Calculated properties

Within PBE, Cu1 Mn2 Ni4 Rh1 (I4/mmm, No. 139) is found to have a magnetic moment per atom of 1.0 μB per atom.
Within r2SCAN, Ir2 Mo1 Nb1 (Pmm2, No. 25) is found to have a magnetic moment per atom of 0.0 μB per atom.
Within r2SCAN, Si2As2Te (Imm2) is found to have a magnetic moment per atom of 0.0 μB per atom.
Within r2SCAN, H2 Tc1 (Fm$\bar{3}$m, No. 225) is found to have a magnetic moment per atom of 0.0 μB per atom.
Mn2 Sn1 Zr1 (Fm$\bar{3}$m, No. 225) was studied in r²SCAN+rVV10, where its magnetic moment per atom equals 1.5 μB per atom.
Within r2SCAN, Ca1 Ni2 Si4 (I4/mmm, No. 139) is found to have a magnetic moment per atom of 0.0 μB per atom.
Nb1 O4 Sc1 (C2/m, No. 12) was studied in r2SCAN, where its magnetic moment per atom equals 0.0 μB per atom.
Within PBE, YAu3 (P63/mmc) is found to have a magnetic moment per atom of 0.0 μB per atom.